Simulation summary

amorphous SiBCN (hydrogen content 8 at.%, cell composition Si28B24N54C8H10), reaction B-C + NH3 → B-NH2 + H-C of one molecule with one B-C bond, local environment of one bond selected as typical: 1.55 Å long, 2 N and 1 C on the attacked B, 2 B and 2 Si on the outgoing C, whose other bonds lie at 99°, 111° and 118° to it
functional: PBE0-D3(BJ) on r2SCAN+rVV10 geometries
remark: the same calculation in r2SCAN+rVV10 missed its lab check on reaction energies; the glass is a bond-switching model; this glass's gap and easiest reactions may be those of defects
reaction energy relative to the gas-phase molecule and the pristine glass (negative = exothermic): 0.02 eV

CHC* + O* → C2* + OH* on Ru(0001)
functional: optB88-vdW//rev-vdW-DF2
remark: not checked against measurements
ΔE of reaction with adsorbates at infinite separation: 1.22 eV

amorphous HfO2 surface with an OH density of 6.7 nm⁻², reaction Hf(NMe2)4 → HfC8H24N4(H)* (in which the surface's O-H bond parts, with what it took from the surface in brackets; Hf(NMe2)4 = tetrakis(dimethylamido)hafnium) at a full inhibitor layer of trimethoxy(phenyl)silane (bound by SiPh(OMe)3 + H* → SiC8H11O2* + CH4O; 2.5 per nm²), less one molecule per cell,, 1.19 nm² periodic slab model
functional: rev-vdW-DF2//r2SCAN+rVV10
remark: not checked against measurements; a product has no bond to the surface, and might desorb; one patch of a glass that a learned potential made; the reference layer relaxed to a lower form
adsorbed-product state energy with respect to the isolated reactants: -0.36 eV

Cl/Si(100)-(2×1) with Cl-Si-Si-Cl dimers, etch step (*Si)2(*SiCl)Si• + ClF3(g) → (*Si)2(*SiCl)SiF + ClF2(g) (the dangling bond taking F from ClF3), lateral cell size: 1.18 nm²
functional: HSE06-D3(BJ)//r2SCAN+rVV10 with a ωB97M-V cluster correction
remark: not checked against measurements; a structure isn't fully relaxed; other bonds change too
reaction energy ΔEr (free reactants → free products): -3.72 eV
desorption energy of the gas-phase product: 2.87 eV

CH3C(CH)OH(ads) → CH3C(CH)O(ads) + H(ads) on the Mo(110) surface
functional: r2SCAN+rVV10//rev-vdW-DF2
remark: not checked against measurements
ΔE of reaction with adsorbates at infinite separation: -1.15 eV

Al–Cl bond cleavage in Al(CH3CH(CH2)CH3)Cl* to give Al(CH3CH(CH2)CH3)* and Cl* on Al-terminated Al3Ta(110)
functional: rev-vdW-DF2
remark: this method puts whole depositions too far uphill
ΔE of reaction with adsorbates at infinite separation: 0.44 eV

organosilicate glass (SiCOH) with 25% of its bridges as Si-CH2-Si (Si32C16O48H32 model), reaction Si-C + H2 → Si-H + H-C of one molecule with one Si-C bond, lowest value found among bonds of this type
functional: rev-vdW-DF2 on r2SCAN+rVV10 geometries
remark: the same calculation in r2SCAN+rVV10 missed its lab check on reaction energies; the glass is a bond-switching model
reaction energy relative to the gas-phase molecule and the pristine glass (negative = exothermic): -0.11 eV

otherwise H-covered Si(110), reaction SiHCl(g) → SiHCl* (addition to dangling bonds; the Si atom bridges the two sites) at two bonded surface atoms (bare Ge and bare Ge), 1.25 nm² cell
functional: r2SCAN+rVV10
remark: not checked against measurements
reaction energy relative to the separated reactants: -2.59 eV

the reaction Co(Me-amd)2* + H* → Co(Me-amd)* + HMe-amd* on Co/Si-terminated CoSi(100), HMe-amd: N,N'-dimethylacetamidine, Me-amd: N,N'-dimethylacetamidinate
functional: optB88-vdW//rev-vdW-DF2
remark: this method puts whole depositions too far uphill
ΔE of reaction with adsorbates at infinite separation: 0.34 eV

reaction Ta((CH3)3CNH)(NH3)* → Ta((CH3)3CNH2)(NH2)* on N-terminated ε-TaN(10-11)
functional: r2SCAN+rVV10//rev-vdW-DF2
remark: this method puts whole depositions too far uphill
ΔE of reaction with adsorbates at infinite separation: -0.05 eV

bare copper(111), reaction [C6H8]H* + RuO4 → [C6H8]ORuO2(OH)* at a full inhibitor layer of 1-hexyne (bound by BuCCH → C6H9* + ½ H2; 6.1 per nm²), 1.48 nm² periodic slab model
functional: rev-vdW-DF2//r2SCAN+rVV10
remark: not checked against measurements
adsorbed-product state energy with respect to the isolated reactants: -1.04 eV

the reaction MoF* → Mo* + F* on Mo/Si-terminated tetragonal MoSi2(110)
functional: optB88-vdW//rev-vdW-DF2
remark: this method puts whole depositions too far uphill
ΔE of reaction with adsorbates at infinite separation: 0.79 eV

dissociation of adsorbed CH3CHCH2 into adsorbed CH2CHCH2 and an adsorbed H atom on Ni-terminated δ-Ni2Si(100) (axes b < a < c)
functional: optB88-vdW//rev-vdW-DF2
remark: not checked against measurements
ΔE of reaction with adsorbates at infinite separation: 0.30 eV

adsorbate-free Rh(111), reaction TiCl3* → TiCl2* + Cl* (further dissociation; following TiCl4 → TiCl3* + Cl*; the grafted Ti is bonded to three Rh of the surface), 0.99 nm² simulation cell
functional: r2SCAN+rVV10
remark: not checked against measurements; r2SCAN+rVV10's magnetism here may be an artefact
E_rxn: 0.08 eV
ΔEr to the product at the lowest-energy site found: -0.14 eV

dissociation of adsorbed SiH2I2 into SiH2I* and I* on Si-terminated TaSi2(10-12)
functional: rev-vdW-DF2
remark: not checked against measurements; the surface itself rearranges
ΔE of reaction with adsorbates at infinite separation: -0.92 eV

dissociation of adsorbed HCO into CO* and H* on Al-terminated Al3Ti(110)
functional: r2SCAN+rVV10//rev-vdW-DF2
remark: not checked against measurements
ΔE of reaction with adsorbates at infinite separation: 0.05 eV